Formula; Symmetry; Theory; Result
Nb4Ir5Sb5; I-4, no. 82; DFT (r2SCAN); "electrons per atom (filled shells, Sb 5p) 3.4; band centre from the valence band top (filled shells, Sb 5p) -3.48 eV"
TlNdP2S7; P21/c, no. 14; r²SCAN+rVV10; bulk modulus 30 GPa